Computed values

With AM05, we obtain for Ta2NbRu3GeSi2 in Amm2 an electronic density of states near the Fermi level (within about 0.4 eV) of 0.658 states/eV per atom.
Calculations on a neutral Rh interstitial in La6RhSn2 in P31m (27-atom cell) with r²SCAN yield an electronic density of states near the Fermi level (within about 0.4 eV) of 0.935 states/eV per atom.
Calculations on a neutral Ta vacancy in Ta2W3Mo2 in C2/m (28-atom cell) with HSE yield an electronic density of states near the Fermi level (within about 0.4 eV) of 0.459 states/eV per atom.
With HSEsol, we obtain for Ti10CuSb5 (titanium copper antimonide) in C2 an electronic density of states near the Fermi level (within about 0.4 eV) of 0.525 states/eV per atom.